{"formula": "Zr3Al2O", "sg": "P4132", "xc": "DFT (r2SCAN)", "bare plasma frequency ω_pl [eV]": 1.76, "rms band velocity at the Fermi level [×10⁵ m/s]": 2.73, "product of resistivity and mean free path [×10⁻¹⁶ Ω m²]": 46.8}
{"formula": "Ca₂PdH₆", "sg": "I4/mmm, tetragonal", "xc": "DFT (r2SCAN)", "bare plasma frequency ω_pl [eV]": 4.55, "rms band velocity at the Fermi level [×10⁵ m/s]": 10.9, "product of resistivity and mean free path [×10⁻¹⁶ Ω m²]": 26.0, "lowest free-carrier plasma energy [eV]": 0.73, "largest principal plasma frequency [eV]": 5.55, "product of bulk resistivity and mean free path (ρ_0λ) along the optimal axis [×10⁻¹⁶ Ω m²]": 17.5}
{"formula": "V12MnGe3", "sg": "Pmmm", "xc": "DFT (r2SCAN)", "bare plasma frequency ω_pl [eV]": 2.35, "rms band velocity at the Fermi level [×10⁵ m/s]": 1.88, "product of resistivity and mean free path [×10⁻¹⁶ Ω m²]": 18.2, "lowest free-carrier plasma energy [eV]": 2.19, "largest principal plasma frequency [eV]": 2.43, "product of bulk resistivity and mean free path (ρ_0λ) along the optimal axis [×10⁻¹⁶ Ω m²]": 17.3}
{"formula": "Fe₃PdP₂", "sg": "Pmc2₁, orthorhombic", "xc": "DFT (r2SCAN)", "bare plasma frequency ω_pl [eV]": 1.17, "rms band velocity at the Fermi level [×10⁵ m/s]": 1.58, "product of resistivity and mean free path [×10⁻¹⁶ Ω m²]": 62.0, "lowest free-carrier plasma energy [eV]": 1.13, "largest principal plasma frequency [eV]": 1.24, "product of bulk resistivity and mean free path (ρ_0λ) along the optimal axis [×10⁻¹⁶ Ω m²]": 57.8}